First-principles data

Formula, System, Functional, Remark, Result
AlH3(N(CH3)3) adsorbed on Al-terminated RuAl(100) precovered with 5.6 Cl per nm², 1.07 nm² surface supercell, RPBE//rev-vdW-DF2, the same calculation in rev-vdW-DF2 missed its lab check on clean surfaces; the search may have missed a lower arrangement of the layer, adsorption energy (negative if bound) -2.02 eV; change in adsorption energy from the clean surface (positive if weaker) -0.75 eV
SiH4 on Mo(321) with 3.0 preadsorbed (CH3)3CN per nm², 1.67 nm² surface supercell, optB88-vdW//rev-vdW-DF2, "the same calculation in rev-vdW-DF2 missed its lab check on clean surfaces; the layer rearranges into a higher form than its reference, and a lower one may exist; an adsorbed state may be short-lived; it may split as it lands; the layer has a lower arrangement that the search missed; the search may have missed a lower arrangement of the layer", adsorption energy (negative if bound) -0.93 eV